Q: What does hybrid DFT (HSE06) give for a Pd interstitial in rhombohedral Sb2Te3 in R-3m, No. 166?
A: The Pd–Te nearest-neighbour bond length for charge 0 is 2.84 angstrom.